Simulation summary

| Compound | Symmetry | Functional | Density of electronic states g(E) within roughly 0.2 eV on either side of the Fermi level [states/eV per atom] | Average band velocity magnitude at E$_{F}$ [10⁵ m/s] |
|---|---|---|---|---|
| ZrNbN$_{2}$ | P$\bar{6}$m2 | DFT-r2SCAN | 0.377 | 4.266 |